formula & space group & case & method & remark & result \\
\hline
CrNi2(001) & I4/mmm, #139 & 16.0 Å slab & LDA & - & near-Fermi-level density of states (DOS, window half-width ≈ 0.2 eV) 1.122 states/eV per atom \\
Pt2Pd3Zn2(100) & C2/m, #12 & 8.7 Å slab & HSE & - & near-Fermi-level density of states (DOS, window half-width ≈ 0.2 eV) 0.530 states/eV per atom \\
CoAgAl2 & I-4m2 & - & GGA-PBEsol & - & near-Fermi-level density of states (DOS, window half-width ≈ 0.2 eV) 0.396 states/eV per atom; average Fermi velocity 4.861 10⁵ m/s \\
SrCaAuAg & F-43m & (110) surface, 7.9 Å film & HISS & - & near-Fermi-level density of states (DOS, window half-width ≈ 0.2 eV) 0.570 states/eV per atom \\
Sr4Mg5La(110) & P4/mmm, #123 & 8.6 Å slab & HSE & - & near-Fermi-level density of states (DOS, window half-width ≈ 0.2 eV) 0.883 states/eV per atom \\
Ti2Au2C(10-11) & R-3m, #166 & 10.5 Å slab & BEEF-vdW & - & near-Fermi-level density of states (DOS, window half-width ≈ 0.2 eV) 0.581 states/eV per atom \\
La5Ga4Al & P4/mmm & (101) surface, 14.6 Å film & r²SCAN & - & near-Fermi-level density of states (DOS, window half-width ≈ 0.2 eV) 0.620 states/eV per atom \\
Ta4CN(010) & C2/m, #12 & 4.6 Å slab & HSE & - & near-Fermi-level density of states (DOS, window half-width ≈ 0.2 eV) 0.430 states/eV per atom \\
Ta4N5 & - & film with its surfaces parallel to the (100) planes, about 14 Å thick, with carbon in place of the outermost nitrogen & GGA-PBEsol & - & near-Fermi-level density of states (DOS, window half-width ≈ 0.2 eV) 0.298 states/eV per atom \\
TaNbWMo & P4mm & - & LDA & - & near-Fermi-level density of states (DOS, window half-width ≈ 0.2 eV) 0.621 states/eV per atom; average Fermi velocity 7.141 10⁵ m/s \\
HfTa2Nb2 & - & film with its surfaces parallel to the (0001) planes, thickness ≈ 10 Å, indices referred to the ordered cell, Mo substituted for the outermost Ta & r²SCAN & - & near-Fermi-level density of states (DOS, window half-width ≈ 0.2 eV) 1.100 states/eV per atom \\
Sc2Hf2N3 & C2/m, #12 & - & r2SCAN+SOC & - & near-Fermi-level density of states (DOS, window half-width ≈ 0.2 eV) 0.290 states/eV per atom \\
Ti2Nb2CN3 & C2/m, #12 & - & HSEsol & - & near-Fermi-level density of states (DOS, window half-width ≈ 0.2 eV) 0.249 states/eV per atom \\
HfZr4Zn5(110) & P4/mmm, #123 & 4.6 Å slab & GGA-PBEsol & doubtful: this method may have relaxed the cell to another structure than the given one & near-Fermi-level density of states (DOS, window half-width ≈ 0.2 eV) 1.407 states/eV per atom \\
AuSn(100) & Pnma, #62 & 17.3 Å slab & HISS & - & near-Fermi-level density of states (DOS, window half-width ≈ 0.2 eV) 0.369 states/eV per atom \\
CrAl(110) & P4/nmm, #129 & 12.6 Å slab & HSE & - & near-Fermi-level density of states (DOS, window half-width ≈ 0.2 eV) 0.381 states/eV per atom \\